Computed values

Within r2SCAN, RbPm2F7 (Cmmm) is found to have a volume per atom of 19.0 A^3/atom. Within r2SCAN, YPdZn4 (F-43m) is found to have a volume per atom of 16.1 A^3/atom. Na2LaYO4 (P2/m) was studied in r2SCAN, where its volume per atom equals 14.9 A^3/atom. Ba2Ag3AuSb4 (P-4m2) was studied in r2SCAN+rVV10, where its volume per atom equals 26.7 A^3/atom.